Calculated properties

the aqueous cleavage of the Sn-O bond of Sn(CH3)(OH)2-OSn(OH)2CH3 (a cluster model of a tin-oxo resist) by HF with H3O⁺, 3 further explicit waters, etchant at 1 mol/L, its parts already together, a path on which the metal first binds the new group by LC-ωPBE-D3(BJ)/SMD//B3LYP-D4 (remark: this method missed its lab check; the vibrations don't confirm a saddle; includes the metal's uptake of water; the metal may hold too few waters; forms with a further bridge, which can be much lower, were left out) => Gibbs energy of the first transition state relative to the separated reactants (Sn-F forms and H transfer, 25 °C) -43.1 kJ/mol